Si on N's site in Mo2N (I41/amd) (rich limits set by the pure elements or spontaneous vacancies, ignoring other compounds) was studied in optB86b-vdW on r²SCAN geometries (remark: not checked against measurements; the host's order may not be its lowest; the perfect host can distort, which makes this less sure), where its solution energy (Mo-rich, Si from bulk Si) equals 3.70 eV and its solution energy (N-rich, Si from bulk Si) equals 4.21 eV.
The bound vacancy–oxygen pair in Pt (Fm-3m, No. 225) (oxygen uptake from gaseous O2 at a site bordered by 3 Pt, counting the cost of creating the vacancy) was studied in r2SCAN meta-GGA (remark: not checked against measurements; run without spin, though r2SCAN would give the crystal moments), where its solution energy (without zero-point energy) equals 1.06 eV and its solution energy (with zero-point energy) equals 1.09 eV.